compound & case & theory & remark & most favourable monolayer density in terms of energy per molecule (of 3.75, 4.28 and 5) [molecules/nm²] \\
\hline
clean platinum (111) surface & ordered monolayer of the carboxylic acid C13H23F3O2 (R-COOH → RCOO* + ½ H2, R = 12,12,12-trifluorododecyl) & BEEF-vdW on rev-vdW-DF2 geometries & this kind of calculation missed its lab check & 3.75 \\